DFT results

Calculations on Co-site Mn (Mn_Co) (6-fold site) in Al₅Co₂ [No. 194] (1 in every 8 substituted) with r2SCAN yield a DOS within ~0.4 eV of E_F of 0.293 states/eV per atom, a spin polarisation of the electronic states near the Fermi level of -16.73 %, a total spin magnetic moment of the cell of 2.051 μ_B and a maximum site-projected spin moment of 1.980 μ_B.
Calculations on a neutral Ga vacancy defect (Vac_Ga) (next to 5 Ga, 2 La and 5 Zn) in Ga₇LaZn₅ [No. 5] (supercell of 26 atoms) with PBEsol yield a DOS within ~0.4 eV of E_F of 0.350 states/eV per atom.
With mBEEF, we obtain for Al₈EuFe₄ [No. 139] a DOS within ~0.4 eV of E_F of 0.752 states/eV per atom, a spin polarisation of the electronic states near the Fermi level of 13.70 % and a maximum site-projected spin moment of 6.560 μ_B.
With PBEsol, we obtain for Fe-site Cl (Cl_Fe) (4-fold site) in cubic iron(II,III) oxide (1 in every 12 substituted) (remark: doubtful: the cell isn't fully relaxed) a DOS within ~0.4 eV of E_F of 0.794 states/eV per atom, a spin polarisation of the electronic states near the Fermi level of -73.15 %, a total spin magnetic moment of the cell of 28.67 μ_B and a maximum site-projected spin moment of 3.623 μ_B.